DFT results

AgTiO(AsO₄) (C2/c), (11-1) surface, O-terminated, with Ti beneath, from the bulk band edges by r2SCAN -> electron affinity (EA) 4.41 eV
C4H8Cl2NpO3 (C2/c), (001) surface, ending in HCl over H, from the bulk band edges by HSE06 -> electron affinity (EA) 5.45 eV
Sr₃Fe₂WO₉ (100) surface (C2/m), O-terminated, with O beneath, from the bulk band edges by HSE06 -> electron affinity (EA) 3.61 eV
Cs(C2HO4)(C2H2O4)·2H2O (P-1), (10-1) surface, ending in half a plane of H over O, half a plane of H and Cs, from the bulk band edges by HSE06 -> electron affinity (EA) 1.72 eV